Relaxed structures from a DFT study of the reaction GeCl3* + H* → GeCl2* + HCl(g) (elimination from an adsorbed fragment; the group's Cl leaves with the other site's H) at neighbouring atoms of two dimers in one row (Ge-GeCl3 and Ge-H) on otherwise H-covered Si(001)-2×1

They can include metastable forms, forms that only their symmetry keeps from distorting, and reference structures, such as a clean host or a free molecule. Many lattices were held, and may come from another functional. Learned potentials proposed many of the starting structures, and made any amorphous part.

A slab (3 Cl, 3 Ge, 47 H and 110 Si atoms), relaxed in r2SCAN+rVV10 with the first 64 atoms held:
163
Lattice="15.3748 0 0 0 15.3748 0 0 0 25" pbc="T T F"
H 1.922 0.789 6
H 5.766 0.789 6
H 9.609 0.789 6
H 13.453 0.789 6
H 1.922 3.055 6
H 5.766 3.055 6
H 9.609 3.055 6
H 13.453 3.055 6
H 1.922 4.633 6
H 5.766 4.633 6
H 9.609 4.633 6
H 13.453 4.633 6
H 1.922 6.899 6
H 5.766 6.899 6
H 9.609 6.899 6
H 13.453 6.899 6
H 1.922 8.476 6
H 5.766 8.476 6
H 9.609 8.476 6
H 13.453 8.476 6
H 1.922 10.742 6
H 5.766 10.742 6
H 9.609 10.742 6
H 13.453 10.742 6
H 1.922 12.32 6
H 5.766 12.32 6
H 9.609 12.32 6
H 13.453 12.32 6
H 1.922 14.586 6
H 5.766 14.586 6
H 9.609 14.586 6
H 13.453 14.586 6
Si 1.922 1.922 6.968
Si 5.766 1.922 6.968
Si 9.609 1.922 6.968
Si 13.453 1.922 6.968
Si 1.922 5.766 6.968
Si 5.766 5.766 6.968
Si 9.609 5.766 6.968
Si 13.453 5.766 6.968
Si 1.922 9.609 6.968
Si 5.766 9.609 6.968
Si 9.609 9.609 6.968
Si 13.453 9.609 6.968
Si 1.922 13.453 6.968
Si 5.766 13.453 6.968
Si 9.609 13.453 6.968
Si 13.453 13.453 6.968
Si 0 1.922 8.327
Si 3.844 1.922 8.327
Si 7.687 1.922 8.327
Si 11.531 1.922 8.327
Si 0 5.766 8.327
Si 3.844 5.766 8.327
Si 7.687 5.766 8.327
Si 11.531 5.766 8.327
Si 0 9.609 8.327
Si 3.844 9.609 8.327
Si 7.687 9.609 8.327
Si 11.531 9.609 8.327
Si 0 13.453 8.327
Si 3.844 13.453 8.327
Si 7.687 13.453 8.327
Si 11.531 13.453 8.327
Si 3.877 0 9.681
Si 7.656 0 9.683
Si 11.568 0 9.679
Si 15.345 0 9.681
Si 3.874 3.843 9.681
Si 7.654 3.845 9.684
Si 11.566 3.843 9.68
Si 15.344 3.844 9.682
Si 3.875 7.687 9.684
Si 7.653 7.687 9.684
Si 11.562 7.687 9.684
Si 15.344 7.687 9.683
Si 3.874 11.532 9.682
Si 7.653 11.53 9.684
Si 11.563 11.531 9.682
Si 15.342 11.531 9.682
Si 9.615 0 10.949
Si 1.924 0 10.954
Si 1.923 3.845 10.956
Si 9.613 3.842 10.951
Si 1.922 7.687 10.959
Si 9.607 7.688 10.959
Si 1.921 11.53 10.955
Si 9.609 11.534 10.956
Si 5.765 0.001 11.121
Si 13.457 0.001 11.117
Si 5.761 3.841 11.121
Si 13.454 3.842 11.119
Si 5.764 7.685 11.126
Si 13.453 7.687 11.12
Si 5.762 11.534 11.122
Si 13.452 11.533 11.12
Si 1.925 1.922 12.268
Si 9.615 1.92 12.262
Si 1.925 5.765 12.274
Si 9.612 5.761 12.27
Si 1.92 9.61 12.271
Si 9.608 9.612 12.274
Si 1.924 13.453 12.268
Si 9.614 13.457 12.268
Si 5.763 1.922 12.524
Si 13.459 1.92 12.519
Si 5.747 5.76 12.527
Si 13.455 5.763 12.518
Si 5.743 9.611 12.522
Si 13.453 9.61 12.517
Si 5.762 13.456 12.524
Si 13.458 13.456 12.518
Si 7.785 5.704 13.744
Si 7.777 9.643 13.743
Si 7.798 13.483 13.75
Si 0.112 1.921 13.759
Si 3.733 1.924 13.765
Si 7.801 1.919 13.751
Si 11.428 1.919 13.753
Si 0.106 5.763 13.758
Si 3.727 5.769 13.783
Si 11.427 5.757 13.763
Si 0.104 9.612 13.759
Si 3.723 9.608 13.776
Si 11.427 9.616 13.765
Si 0.111 13.454 13.759
Si 3.732 13.452 13.765
Si 11.43 13.459 13.758
Ge 8.419 7.677 14.932
Si 0.718 0 14.978
Si 3.125 0 14.981
Si 8.409 0.012 14.977
Si 10.816 0.003 14.978
Si 0.714 3.842 14.979
Si 3.121 3.841 14.99
Si 8.421 3.815 14.988
Si 10.823 3.834 14.978
Si 0.702 7.687 14.972
Si 3.104 7.69 14.996
Si 10.868 7.686 14.993
Si 0.714 11.532 14.979
Si 3.123 11.533 14.988
Si 10.854 11.541 14.987
Ge 8.41 11.558 15.026
H 0.181 0 16.371
H 3.658 0 16.375
H 7.87 0.009 16.369
H 11.352 0.006 16.37
H 0.173 3.841 16.37
H 3.645 3.829 16.386
H 7.902 3.799 16.383
H 11.36 3.835 16.371
H 0.16 7.687 16.363
H 3.596 7.702 16.398
H 11.355 7.685 16.401
H 0.175 11.534 16.37
H 3.651 11.539 16.382
H 11.401 11.54 16.375
H 7.866 11.572 16.458
Ge 7.31 7.628 17.097
Cl 5.952 5.941 17.226
Cl 6.041 9.349 17.435
Cl 8.601 7.479 18.813

A slab (3 Cl, 3 Ge, 47 H and 110 Si atoms), relaxed in r2SCAN+rVV10 with the first 64 atoms held:
163
Lattice="15.3748 0 0 0 15.3748 0 0 0 25" pbc="T T F"
H 1.922 0.789 6
H 5.766 0.789 6
H 9.609 0.789 6
H 13.453 0.789 6
H 1.922 3.055 6
H 5.766 3.055 6
H 9.609 3.055 6
H 13.453 3.055 6
H 1.922 4.633 6
H 5.766 4.633 6
H 9.609 4.633 6
H 13.453 4.633 6
H 1.922 6.899 6
H 5.766 6.899 6
H 9.609 6.899 6
H 13.453 6.899 6
H 1.922 8.476 6
H 5.766 8.476 6
H 9.609 8.476 6
H 13.453 8.476 6
H 1.922 10.742 6
H 5.766 10.742 6
H 9.609 10.742 6
H 13.453 10.742 6
H 1.922 12.32 6
H 5.766 12.32 6
H 9.609 12.32 6
H 13.453 12.32 6
H 1.922 14.586 6
H 5.766 14.586 6
H 9.609 14.586 6
H 13.453 14.586 6
Si 1.922 1.922 6.968
Si 5.766 1.922 6.968
Si 9.609 1.922 6.968
Si 13.453 1.922 6.968
Si 1.922 5.766 6.968
Si 5.766 5.766 6.968
Si 9.609 5.766 6.968
Si 13.453 5.766 6.968
Si 1.922 9.609 6.968
Si 5.766 9.609 6.968
Si 9.609 9.609 6.968
Si 13.453 9.609 6.968
Si 1.922 13.453 6.968
Si 5.766 13.453 6.968
Si 9.609 13.453 6.968
Si 13.453 13.453 6.968
Si 0 1.922 8.327
Si 3.844 1.922 8.327
Si 7.687 1.922 8.327
Si 11.531 1.922 8.327
Si 0 5.766 8.327
Si 3.844 5.766 8.327
Si 7.687 5.766 8.327
Si 11.531 5.766 8.327
Si 0 9.609 8.327
Si 3.844 9.609 8.327
Si 7.687 9.609 8.327
Si 11.531 9.609 8.327
Si 0 13.453 8.327
Si 3.844 13.453 8.327
Si 7.687 13.453 8.327
Si 11.531 13.453 8.327
Si 3.876 0 9.682
Si 7.655 0 9.683
Si 11.566 0 9.68
Si 15.343 0 9.682
Si 3.875 3.843 9.681
Si 7.654 3.845 9.684
Si 11.57 3.842 9.678
Si 15.346 3.844 9.682
Si 3.875 7.687 9.684
Si 7.654 7.688 9.685
Si 11.562 7.689 9.685
Si 15.342 7.687 9.683
Si 3.873 11.531 9.681
Si 7.652 11.53 9.683
Si 11.562 11.53 9.683
Si 15.341 11.532 9.68
Si 9.616 3.834 10.946
Si 1.922 0.003 10.954
Si 9.613 -0.001 10.951
Si 1.925 3.848 10.958
Si 1.921 7.688 10.957
Si 9.607 7.685 10.962
Si 1.918 11.535 10.953
Si 9.606 11.529 10.957
Si 5.764 0.002 11.121
Si 13.454 -0.001 11.121
Si 5.762 3.841 11.122
Si 13.457 3.839 11.118
Si 5.765 7.682 11.125
Si 13.453 7.687 11.122
Si 5.762 11.535 11.121
Si 13.452 11.536 11.119
Si 1.925 1.925 12.269
Si 9.616 1.918 12.267
Si 1.93 5.768 12.276
Si 9.622 5.753 12.262
Si 1.914 9.614 12.264
Si 9.607 9.607 12.283
Si 1.921 13.456 12.268
Si 9.613 13.453 12.267
Si 5.764 1.922 12.526
Si 13.457 1.92 12.522
Si 5.751 5.761 12.528
Si 13.462 5.759 12.515
Si 5.741 9.609 12.52
Si 13.455 9.616 12.515
Si 5.759 13.457 12.523
Si 13.455 13.454 12.523
Si 7.797 5.695 13.733
Si 7.796 13.482 13.746
Si 0.112 1.924 13.76
Si 3.734 1.926 13.765
Si 7.801 1.915 13.753
Si 11.428 1.919 13.76
Si 11.438 5.746 13.757
Si 0.111 5.765 13.76
Si 3.731 5.774 13.788
Si 0.104 9.616 13.759
Si 3.717 9.614 13.763
Si 7.77 9.634 13.755
Si 11.434 9.619 13.766
Si 0.11 13.456 13.762
Si 3.731 13.457 13.763
Si 11.425 13.457 13.764
Ge 8.451 7.661 14.92
Si 0.718 0.003 14.98
Si 3.125 0.004 14.981
Si 8.408 0.008 14.98
Si 10.815 0.002 14.982
Si 0.716 3.844 14.981
Si 3.123 3.844 14.992
Si 8.417 3.812 14.992
Si 10.822 3.833 14.987
Si 0.703 7.692 14.973
Si 3.106 7.703 14.991
Si 10.896 7.68 14.978
Si 0.715 11.535 14.98
Si 3.123 11.537 14.982
Si 10.846 11.537 14.997
Ge 8.401 11.555 15.024
H 0.181 0.003 16.373
H 3.66 0.001 16.375
H 7.867 0.001 16.371
H 11.351 -0.001 16.375
H 0.175 3.843 16.372
H 3.65 3.831 16.387
H 7.877 3.809 16.379
H 11.361 3.838 16.378
H 0.163 7.692 16.364
H 3.603 7.745 16.393
H 11.38 7.686 16.387
H 0.178 11.533 16.373
H 3.662 11.53 16.374
H 11.379 11.536 16.39
H 7.839 11.562 16.45
Cl 5.876 6.051 17.211
Ge 7.617 7.343 17.174
Cl 7.033 9.128 18.234
Cl 9.073 6.334 18.41

A slab (3 Cl, 3 Ge, 47 H and 110 Si atoms), relaxed in r2SCAN+rVV10 with the first 64 atoms held:
163
Lattice="15.3748 0 0 0 15.3748 0 0 0 25" pbc="T T F"
H 1.922 0.789 6
H 5.766 0.789 6
H 9.609 0.789 6
H 13.453 0.789 6
H 1.922 3.055 6
H 5.766 3.055 6
H 9.609 3.055 6
H 13.453 3.055 6
H 1.922 4.633 6
H 5.766 4.633 6
H 9.609 4.633 6
H 13.453 4.633 6
H 1.922 6.899 6
H 5.766 6.899 6
H 9.609 6.899 6
H 13.453 6.899 6
H 1.922 8.476 6
H 5.766 8.476 6
H 9.609 8.476 6
H 13.453 8.476 6
H 1.922 10.742 6
H 5.766 10.742 6
H 9.609 10.742 6
H 13.453 10.742 6
H 1.922 12.32 6
H 5.766 12.32 6
H 9.609 12.32 6
H 13.453 12.32 6
H 1.922 14.586 6
H 5.766 14.586 6
H 9.609 14.586 6
H 13.453 14.586 6
Si 1.922 1.922 6.968
Si 5.766 1.922 6.968
Si 9.609 1.922 6.968
Si 13.453 1.922 6.968
Si 1.922 5.766 6.968
Si 5.766 5.766 6.968
Si 9.609 5.766 6.968
Si 13.453 5.766 6.968
Si 1.922 9.609 6.968
Si 5.766 9.609 6.968
Si 9.609 9.609 6.968
Si 13.453 9.609 6.968
Si 1.922 13.453 6.968
Si 5.766 13.453 6.968
Si 9.609 13.453 6.968
Si 13.453 13.453 6.968
Si 0 1.922 8.327
Si 3.844 1.922 8.327
Si 7.687 1.922 8.327
Si 11.531 1.922 8.327
Si 0 5.766 8.327
Si 3.844 5.766 8.327
Si 7.687 5.766 8.327
Si 11.531 5.766 8.327
Si 0 9.609 8.327
Si 3.844 9.609 8.327
Si 7.687 9.609 8.327
Si 11.531 9.609 8.327
Si 0 13.453 8.327
Si 3.844 13.453 8.327
Si 7.687 13.453 8.327
Si 11.531 13.453 8.327
Si 3.874 0.001 9.679
Si 7.654 -0.001 9.682
Si 11.569 -0.001 9.677
Si 15.345 0.001 9.678
Si 3.875 3.844 9.681
Si 7.653 3.846 9.685
Si 11.57 3.845 9.679
Si 15.347 3.844 9.681
Si 3.875 7.686 9.684
Si 7.654 7.688 9.689
Si 11.562 7.688 9.686
Si 15.346 7.686 9.682
Si 3.874 11.531 9.682
Si 7.652 11.53 9.685
Si 11.562 11.53 9.685
Si 15.345 11.532 9.679
Si 9.614 3.839 10.947
Si 9.614 15.372 10.945
Si 1.922 0.006 10.952
Si 1.925 3.85 10.958
Si 1.924 7.689 10.96
Si 9.606 7.682 10.968
Si 1.922 11.534 10.955
Si 9.604 11.527 10.962
Si 5.761 0.004 11.117
Si 13.458 0.005 11.113
Si 5.762 3.844 11.124
Si 13.459 3.84 11.116
Si 5.763 7.68 11.13
Si 13.456 7.682 11.118
Si 5.762 11.531 11.124
Si 13.457 11.537 11.114
Si 1.925 1.926 12.268
Si 9.618 1.916 12.255
Si 1.933 5.769 12.278
Si 9.62 5.756 12.276
Si 1.926 9.614 12.271
Si 9.624 9.61 12.291
Si 1.92 13.459 12.263
Si 9.618 13.45 12.269
Si 5.761 1.921 12.521
Si 13.457 1.921 12.519
Si 5.754 5.762 12.54
Si 13.462 5.757 12.517
Si 5.736 9.607 12.526
Si 13.469 9.612 12.502
Si 5.749 13.457 12.517
Si 13.459 13.462 12.51
Si 7.803 1.915 13.734
Si 7.782 13.489 13.741
Si 0.111 1.926 13.758
Si 3.733 1.929 13.766
Si 11.426 1.924 13.751
Si 7.794 5.693 13.756
Si 11.44 5.746 13.764
Si 0.112 5.766 13.759
Si 3.732 5.775 13.795
Si 0.108 9.613 13.753
Si 3.72 9.617 13.786
Si 7.764 9.6 13.754
Si 11.46 9.612 13.758
Si 0.107 13.462 13.753
Si 3.724 13.46 13.762
Si 11.437 13.465 13.755
Ge 8.459 7.662 14.95
Si 0.715 0.005 14.976
Si 3.123 0.007 14.98
Si 8.409 0.013 14.968
Si 10.815 0.006 14.974
Si 0.716 3.845 14.98
Si 3.124 3.844 14.997
Si 8.411 3.797 14.992
Si 10.816 3.829 14.992
Si 0.703 7.693 14.973
Si 3.107 7.7 15.005
Si 10.904 7.686 14.974
Si 0.702 11.539 14.967
Si 3.105 11.547 14.986
Ge 8.437 11.546 14.96
Si 10.888 11.537 14.977
H 0.177 0.002 16.368
H 3.656 0.002 16.373
H 7.864 0.012 16.356
H 11.347 0.006 16.368
H 7.843 3.746 16.364
H 0.171 3.843 16.37
H 3.646 3.825 16.392
H 11.37 3.813 16.375
H 0.154 7.694 16.361
H 3.598 7.727 16.408
H 11.407 7.7 16.376
H 0.162 11.539 16.359
H 11.404 11.542 16.375
H 3.602 11.574 16.388
H 6.963 10.765 16.604
Cl 5.941 6.041 17.176
Ge 7.759 7.289 17.35
Cl 6.04 10.157 17.32
Cl 9.272 5.809 18.011

A slab (2 Cl, 3 Ge, 46 H and 110 Si atoms), relaxed in r2SCAN+rVV10 with the first 64 atoms held:
161
Lattice="15.3748 0 0 0 15.3748 0 0 0 25" pbc="T T F"
H 1.922 0.789 6
H 5.766 0.789 6
H 9.609 0.789 6
H 13.453 0.789 6
H 1.922 3.055 6
H 5.766 3.055 6
H 9.609 3.055 6
H 13.453 3.055 6
H 1.922 4.633 6
H 5.766 4.633 6
H 9.609 4.633 6
H 13.453 4.633 6
H 1.922 6.899 6
H 5.766 6.899 6
H 9.609 6.899 6
H 13.453 6.899 6
H 1.922 8.476 6
H 5.766 8.476 6
H 9.609 8.476 6
H 13.453 8.476 6
H 1.922 10.742 6
H 5.766 10.742 6
H 9.609 10.742 6
H 13.453 10.742 6
H 1.922 12.32 6
H 5.766 12.32 6
H 9.609 12.32 6
H 13.453 12.32 6
H 1.922 14.586 6
H 5.766 14.586 6
H 9.609 14.586 6
H 13.453 14.586 6
Si 1.922 1.922 6.968
Si 5.766 1.922 6.968
Si 9.609 1.922 6.968
Si 13.453 1.922 6.968
Si 1.922 5.766 6.968
Si 5.766 5.766 6.968
Si 9.609 5.766 6.968
Si 13.453 5.766 6.968
Si 1.922 9.609 6.968
Si 5.766 9.609 6.968
Si 9.609 9.609 6.968
Si 13.453 9.609 6.968
Si 1.922 13.453 6.968
Si 5.766 13.453 6.968
Si 9.609 13.453 6.968
Si 13.453 13.453 6.968
Si 0 1.922 8.327
Si 3.844 1.922 8.327
Si 7.687 1.922 8.327
Si 11.531 1.922 8.327
Si 0 5.766 8.327
Si 3.844 5.766 8.327
Si 7.687 5.766 8.327
Si 11.531 5.766 8.327
Si 0 9.609 8.327
Si 3.844 9.609 8.327
Si 7.687 9.609 8.327
Si 11.531 9.609 8.327
Si 0 13.453 8.327
Si 3.844 13.453 8.327
Si 7.687 13.453 8.327
Si 11.531 13.453 8.327
Si 3.875 0.001 9.68
Si 7.655 -0.001 9.684
Si 11.567 -0.001 9.68
Si 15.344 0.001 9.68
Si 3.876 3.844 9.681
Si 7.654 3.845 9.685
Si 11.569 3.844 9.679
Si 15.347 3.844 9.681
Si 3.875 7.686 9.683
Si 7.655 7.687 9.687
Si 11.561 7.688 9.686
Si 15.344 7.686 9.681
Si 3.874 11.532 9.68
Si 7.653 11.53 9.684
Si 11.561 11.531 9.684
Si 15.342 11.533 9.678
Si 9.614 3.839 10.948
Si 1.923 0.004 10.954
Si 1.925 3.849 10.957
Si 1.922 7.685 10.957
Si 9.607 7.684 10.968
Si 1.92 11.535 10.951
Si 9.604 11.53 10.961
Si 9.613 15.372 10.952
Si 5.762 0.005 11.119
Si 13.457 0.004 11.117
Si 5.762 3.844 11.124
Si 13.457 3.84 11.116
Si 5.763 7.678 11.125
Si 13.455 7.683 11.118
Si 5.762 11.533 11.121
Si 13.455 11.538 11.114
Si 1.925 1.926 12.269
Si 9.616 1.919 12.262
Si 1.931 5.767 12.278
Si 9.618 5.757 12.275
Si 1.916 9.613 12.261
Si 9.62 9.612 12.289
Si 9.615 13.448 12.276
Si 1.921 13.457 12.266
Si 5.763 1.923 12.524
Si 13.456 1.922 12.521
Si 5.755 5.761 12.537
Si 13.459 5.757 12.516
Si 5.739 9.606 12.515
Si 13.465 9.614 12.503
Si 5.754 13.457 12.518
Si 13.46 13.459 12.516
Si 7.803 1.921 13.747
Si 0.111 1.925 13.76
Si 3.733 1.929 13.766
Si 11.426 1.925 13.758
Si 7.792 5.697 13.754
Si 11.437 5.749 13.763
Si 0.109 5.763 13.757
Si 3.733 5.773 13.792
Si 0.106 9.615 13.752
Si 3.717 9.61 13.763
Si 7.759 9.603 13.752
Si 11.455 9.613 13.757
Si 0.111 13.458 13.759
Si 3.729 13.458 13.762
Si 7.781 13.487 13.751
Si 11.436 13.461 13.76
Ge 8.45 7.666 14.943
Si 0.717 0.004 14.978
Si 3.125 0.005 14.98
Si 8.408 0.014 14.975
Si 10.816 0.005 14.977
Si 0.716 3.845 14.982
Si 3.124 3.844 14.997
Si 8.411 3.809 15
Si 10.816 3.835 14.994
Si 0.699 7.692 14.968
Si 3.101 7.7 14.993
Si 10.897 7.689 14.972
Si 0.714 11.534 14.975
Si 3.121 11.536 14.978
Ge 8.426 11.536 14.971
Si 10.882 11.533 14.981
H 0.181 0.001 16.371
H 3.658 0 16.373
H 7.868 0.011 16.365
H 11.347 0.005 16.372
H 0.172 3.844 16.371
H 3.649 3.828 16.392
H 7.858 3.778 16.379
H 11.366 3.827 16.38
H 0.157 7.696 16.359
H 3.589 7.744 16.397
H 11.403 7.702 16.373
H 0.176 11.532 16.367
H 3.655 11.533 16.371
H 11.402 11.534 16.378
Cl 5.914 6.09 17.123
Ge 7.654 7.451 17.345
Cl 9.184 6.05 18.115

A slab (2 Cl, 3 Ge, 46 H and 110 Si atoms), relaxed in r2SCAN+rVV10 with the first 64 atoms held:
161
Lattice="15.3748 0 0 0 15.3748 0 0 0 25" pbc="T T F"
H 1.922 0.789 6
H 5.766 0.789 6
H 9.609 0.789 6
H 13.453 0.789 6
H 1.922 3.055 6
H 5.766 3.055 6
H 9.609 3.055 6
H 13.453 3.055 6
H 1.922 4.633 6
H 5.766 4.633 6
H 9.609 4.633 6
H 13.453 4.633 6
H 1.922 6.899 6
H 5.766 6.899 6
H 9.609 6.899 6
H 13.453 6.899 6
H 1.922 8.476 6
H 5.766 8.476 6
H 9.609 8.476 6
H 13.453 8.476 6
H 1.922 10.742 6
H 5.766 10.742 6
H 9.609 10.742 6
H 13.453 10.742 6
H 1.922 12.32 6
H 5.766 12.32 6
H 9.609 12.32 6
H 13.453 12.32 6
H 1.922 14.586 6
H 5.766 14.586 6
H 9.609 14.586 6
H 13.453 14.586 6
Si 1.922 1.922 6.968
Si 5.766 1.922 6.968
Si 9.609 1.922 6.968
Si 13.453 1.922 6.968
Si 1.922 5.766 6.968
Si 5.766 5.766 6.968
Si 9.609 5.766 6.968
Si 13.453 5.766 6.968
Si 1.922 9.609 6.968
Si 5.766 9.609 6.968
Si 9.609 9.609 6.968
Si 13.453 9.609 6.968
Si 1.922 13.453 6.968
Si 5.766 13.453 6.968
Si 9.609 13.453 6.968
Si 13.453 13.453 6.968
Si 0 1.922 8.327
Si 3.844 1.922 8.327
Si 7.687 1.922 8.327
Si 11.531 1.922 8.327
Si 0 5.766 8.327
Si 3.844 5.766 8.327
Si 7.687 5.766 8.327
Si 11.531 5.766 8.327
Si 0 9.609 8.327
Si 3.844 9.609 8.327
Si 7.687 9.609 8.327
Si 11.531 9.609 8.327
Si 0 13.453 8.327
Si 3.844 13.453 8.327
Si 7.687 13.453 8.327
Si 11.531 13.453 8.327
Si 15.337 0 9.682
Si 3.878 3.846 9.688
Si 7.652 3.846 9.69
Si 11.549 3.85 9.695
Si 15.337 3.844 9.682
Si 3.874 7.681 9.676
Si 7.656 7.684 9.68
Si 11.579 7.675 9.67
Si 15.35 7.685 9.679
Si 3.874 11.537 9.676
Si 7.656 11.534 9.68
Si 11.579 11.543 9.669
Si 15.35 11.533 9.679
Si 3.877 15.372 9.688
Si 7.652 15.372 9.69
Si 11.549 15.369 9.694
Si 9.626 7.657 10.927
Si 9.626 11.559 10.927
Si 1.917 0 10.953
Si 1.918 3.842 10.953
Si 9.592 3.859 10.986
Si 1.927 7.688 10.955
Si 1.927 11.53 10.955
Si 9.593 15.359 10.987
Si 13.446 0.001 11.122
Si 5.768 3.848 11.138
Si 13.446 3.842 11.123
Si 5.759 7.673 11.112
Si 13.463 7.678 11.113
Si 5.76 11.544 11.111
Si 13.462 11.539 11.112
Si 5.768 15.37 11.138
Si 9.7 9.608 12.16
Si 1.916 1.921 12.267
Si 9.601 1.922 12.281
Si 1.913 5.764 12.265
Si 9.579 5.79 12.324
Si 1.946 9.609 12.273
Si 9.58 13.426 12.324
Si 1.913 13.453 12.265
Si 5.761 1.921 12.534
Si 13.446 1.921 12.526
Si 13.446 5.762 12.524
Si 5.74 9.609 12.472
Si 13.489 9.609 12.49
Si 13.447 13.455 12.522
Si 5.76 5.773 12.551
Si 5.76 13.444 12.551
Si 7.844 9.609 13.516
Si 0.124 9.609 13.747
Si 11.467 9.608 13.707
Si 0.104 1.921 13.76
Si 3.725 1.921 13.764
Si 7.792 1.921 13.774
Si 11.416 1.921 13.77
Si 0.102 5.764 13.759
Si 3.717 5.765 13.762
Si 11.42 5.768 13.779
Si 3.749 9.608 13.786
Si 11.421 13.448 13.777
Si 0.102 13.452 13.758
Si 3.717 13.45 13.763
Si 7.762 5.77 13.856
Si 7.763 13.447 13.856
Si 3.118 -0.001 14.98
Si 8.403 0.015 15.02
Si 10.813 -0.001 14.997
Si 0.71 3.843 14.979
Si 3.117 3.842 14.982
Si 8.403 3.826 15.021
Si 10.812 3.842 14.998
Si 0.711 7.688 14.972
Si 3.117 7.681 14.989
Si 10.873 7.724 14.964
Ge 8.425 7.825 14.993
Ge 8.429 11.393 14.992
Si 0.711 11.529 14.972
Si 3.117 11.534 14.989
Si 10.877 11.493 14.963
Si 0.71 15.373 14.978
H 7.881 0.049 16.416
H 11.355 0.005 16.387
H 0.172 3.843 16.371
H 3.652 3.844 16.375
H 7.881 3.791 16.417
H 11.354 3.837 16.388
H 0.169 7.695 16.362
H 3.626 7.652 16.388
H 11.402 7.762 16.357
H 0.168 11.522 16.361
H 11.407 11.455 16.356
H 3.625 11.565 16.388
H 0.173 15.373 16.37
H 3.652 15.373 16.374
Ge 7.891 9.609 16.716
Cl 5.783 9.606 17.29
Cl 9.014 9.606 18.585

A slab (2 Cl, 3 Ge, 46 H and 110 Si atoms), relaxed in r2SCAN+rVV10 with the first 64 atoms held:
161
Lattice="15.3748 0 0 0 15.3748 0 0 0 25" pbc="T T F"
H 1.922 0.789 6
H 5.766 0.789 6
H 9.609 0.789 6
H 13.453 0.789 6
H 1.922 3.055 6
H 5.766 3.055 6
H 9.609 3.055 6
H 13.453 3.055 6
H 1.922 4.633 6
H 5.766 4.633 6
H 9.609 4.633 6
H 13.453 4.633 6
H 1.922 6.899 6
H 5.766 6.899 6
H 9.609 6.899 6
H 13.453 6.899 6
H 1.922 8.476 6
H 5.766 8.476 6
H 9.609 8.476 6
H 13.453 8.476 6
H 1.922 10.742 6
H 5.766 10.742 6
H 9.609 10.742 6
H 13.453 10.742 6
H 1.922 12.32 6
H 5.766 12.32 6
H 9.609 12.32 6
H 13.453 12.32 6
H 1.922 14.586 6
H 5.766 14.586 6
H 9.609 14.586 6
H 13.453 14.586 6
Si 1.922 1.922 6.968
Si 5.766 1.922 6.968
Si 9.609 1.922 6.968
Si 13.453 1.922 6.968
Si 1.922 5.766 6.968
Si 5.766 5.766 6.968
Si 9.609 5.766 6.968
Si 13.453 5.766 6.968
Si 1.922 9.609 6.968
Si 5.766 9.609 6.968
Si 9.609 9.609 6.968
Si 13.453 9.609 6.968
Si 1.922 13.453 6.968
Si 5.766 13.453 6.968
Si 9.609 13.453 6.968
Si 13.453 13.453 6.968
Si 0 1.922 8.327
Si 3.844 1.922 8.327
Si 7.687 1.922 8.327
Si 11.531 1.922 8.327
Si 0 5.766 8.327
Si 3.844 5.766 8.327
Si 7.687 5.766 8.327
Si 11.531 5.766 8.327
Si 0 9.609 8.327
Si 3.844 9.609 8.327
Si 7.687 9.609 8.327
Si 11.531 9.609 8.327
Si 0 13.453 8.327
Si 3.844 13.453 8.327
Si 7.687 13.453 8.327
Si 11.531 13.453 8.327
Si 3.873 0 9.681
Si 7.653 -0.002 9.685
Si 15.34 0 9.682
Si 3.877 3.845 9.685
Si 7.655 3.844 9.686
Si 11.559 3.845 9.687
Si 15.34 3.844 9.683
Si 3.873 7.684 9.677
Si 7.657 7.687 9.681
Si 11.572 7.682 9.677
Si 15.344 7.686 9.681
Si 3.875 11.534 9.679
Si 7.658 11.532 9.681
Si 11.57 11.536 9.678
Si 15.344 11.532 9.681
Si 11.559 15.372 9.687
Si 9.62 7.671 10.942
Si 9.617 11.537 10.947
Si 1.919 0 10.955
Si 1.921 3.844 10.953
Si 9.605 3.852 10.967
Si 1.923 7.686 10.954
Si 1.923 11.53 10.954
Si 9.603 15.371 10.968
Si 5.761 0.007 11.121
Si 13.451 0.002 11.123
Si 5.767 3.848 11.128
Si 13.45 3.845 11.124
Si 5.759 7.675 11.111
Si 13.457 7.682 11.121
Si 5.765 11.537 11.114
Si 13.456 11.533 11.121
Si 9.653 9.602 12.23
Si 1.918 1.922 12.268
Si 9.605 1.924 12.274
Si 1.917 5.765 12.268
Si 9.594 5.775 12.294
Si 1.93 9.608 12.268
Si 9.602 13.442 12.291
Si 1.917 13.452 12.268
Si 5.762 1.925 12.527
Si 13.449 1.923 12.526
Si 5.769 5.768 12.536
Si 13.446 5.764 12.529
Si 5.748 9.604 12.489
Si 13.467 9.606 12.515
Si 5.747 13.458 12.519
Si 13.455 13.455 12.523
Si 7.806 9.528 13.639
Si 0.107 1.922 13.762
Si 3.729 1.923 13.762
Si 7.793 1.936 13.765
Si 11.418 1.929 13.766
Si 0.105 5.766 13.762
Si 3.73 5.765 13.759
Si 7.788 5.791 13.8
Si 11.414 5.775 13.773
Si 0.118 9.608 13.759
Si 3.74 9.606 13.765
Si 11.444 9.59 13.755
Si 0.109 13.452 13.764
Si 3.724 13.453 13.764
Si 7.761 13.507 13.777
Si 11.429 13.458 13.773
Ge 8.438 11.469 14.844
Si 0.715 0.001 14.98
Si 3.122 0.002 14.981
Si 8.408 0.03 15.001
Si 10.815 0.007 14.989
Si 0.716 3.844 14.979
Si 3.123 3.845 14.98
Si 10.807 3.85 14.988
Si 8.398 3.853 14.989
Si 0.719 7.686 14.98
Si 3.127 7.684 14.981
Si 10.834 7.695 15.004
Si 0.722 11.528 14.979
Si 3.131 11.528 14.983
Si 10.886 11.515 14.98
Ge 8.374 7.733 15.124
H 0.18 0 16.373
H 3.658 0 16.374
H 7.868 0.021 16.392
H 11.348 0.007 16.383
H 0.181 3.843 16.373
H 3.659 3.845 16.373
H 7.87 3.831 16.385
H 11.342 3.841 16.381
H 0.185 7.691 16.373
H 3.661 7.683 16.375
H 11.431 7.707 16.369
H 0.186 11.525 16.372
H 3.666 11.532 16.376
H 11.325 11.504 16.403
Cl 7.534 11.011 16.911
Ge 7.241 8.427 17.324
Cl 9.06 8.229 18.57
